DFT results

## SnO, nanosheet
LDA results
directionally averaged hole effective mass (harmonic mean): 4.607 m₀

## PbSi4C5 (space group R3m), -3.6% biaxial strain in the (0001) plane
r2SCAN results
remark: doubtful: the gap is so narrow that the bands may be inverted
directionally averaged hole effective mass (harmonic mean): 0.537 m₀

## SiO₂ (space group #15), (010) in-plane biaxial strain of +1.6%, no out-of-plane cell relaxation
PBEsol results
remark: doubtful
directionally averaged hole effective mass (harmonic mean): 2.424 m₀

## ZrSi₂N₄ (space group #160)
rev-vdW-DF2 results
remark: doubtful
directionally averaged hole effective mass (harmonic mean): 0.945 m₀